Computed values

formula; symmetry; theory; result
Mg7Bi4Te; R-3m; r2SCAN+rVV10; volume 27.4 Å³/atom
Sb4Si3O12; P-43m; DFT-PBE; theoretical Eg 4.11 eV
LaMn2GeN; Cmcm; DFT-r2SCAN; theoretical Eg^dir 0.14 eV
LiVN₂F₄; I-4; DFT-r2SCAN; "theoretical density 2.57 g cm⁻³; formation energy with respect to competing phases 133 meV per atom; atomization energy per atom 4.74 eV per atom"